transition-state theory on rev-vdW-DF2//r2SCAN+rVV10 gives the reaction Mo(CO)6 → Mo(CO)5* + CO on chlorinated (-111) surface of monoclinic HfO₂ with terminal and bridging Cl coverages of 2.3 and 6.9 nm⁻², respectively (1.31 nm² surface unit cell, gas-phase pressure of 10 Pa) (remark: not checked against measurements; includes the strain of a crowded layer) an activation energy from the local Arrhenius slope for gaseous product desorption at 250 °C of 0.07 eV and a lg(k_des/s⁻¹) for gaseous product desorption, T = 250 °C of 13.0.